Calculated properties

crystal & symmetry & theory & result \\
\hline
ZrNi2Be3 & P6/mmm & r²SCAN & largest atomic moment 0.09 μB; magnetisation 0.06 T; size of the spin polarisation at Fermi level 17 %; lead of parallel spins over the best other order 1.6 meV per magnetic atom \\
CsI$_{5}$Pb$_{2}$ & I4/mcm & r²SCAN+rVV10 & volume 40.3 Å³/atom \\
CsReF5 & C2/m & r²SCAN & volume 17.6 Å³/atom \\
AsIrTe & Pca2$_{1}$ & HSE06 & calculated least direct gap 1.89 eV \\